According to r²SCAN, an In atom (with a share of the trapped electrons; neighbours O at 2.12, 2.23, 2.25 and 2.41 Å; nearest metal Zn at 2.58 Å; 1.67 Å from the defect) at an O vacancy (charge 0; the missing O was bonded to 1 In, 1 Ga and 1 Zn; nearest metals In at 1.7 Å, Zn at 2.0 Å, Ga at 2.1 Å, Zn at 2.8 Å and Ga at 3.1 Å) in a-InGaZnO$_{4}$ (cooling rate 3 K/ps) (remark: not checked against measurements; a learned potential made the glass; it may ionize in a larger cell; with the core hole its sign may differ) has an In 1s binding energy shift without final-state effects, relative to the In average in the defect-free film of 0.08 eV and a change in the atom's initial-state In 1s binding energy on introducing the defect of -0.35 eV. According to transition-state theory on optB88-vdW//r2SCAN+rVV10, the reaction Hf(NEtMe)4 → Hf(NEtMe)3* + NEtMe* (with further changes of bonds, opening one of the surface's Si-O bonds; Hf(NEtMe)4 = tetrakis(ethylmethylamido)hafnium) on dehydrated amorphous SiO$_{2}$ with 1.4 free OH groups per nm² and strained, exposed Si atoms (at a gas pressure of 10 Pa, in a 1.45 nm² simulation cell) (remark: r2SCAN+rVV10 missed its lab check on sticking probabilities; a higher saddle may lie on the way; an upper limit; no saddle was found; one patch of a glass that a learned potential made; other bonds change too; the slab has a lower form) has a log10 of the net rate per site in s⁻¹ at 150 °C, ignoring competing reactions of 4.1, a log10 of the net rate per site in s⁻¹ at 250 °C, ignoring competing reactions of 4.1, a log10 of the net rate per site in s⁻¹ at 350 °C, ignoring competing reactions of 4.0 and a log10 of the net rate per site in s⁻¹ at 450 °C, ignoring competing reactions of 4.0.